DFT results

Crystal & Space group & System & Theory & Result \\
\hline
In2AlN3 & Cmc21 & -2% uniaxial strain along [010] & RPBE & volume per atom 14.3 A^3/atom \\
rocksalt NaI & - & +0.5% equibiaxial strain in (111) & TPSS & CBM effective mass 0.28 m_e \\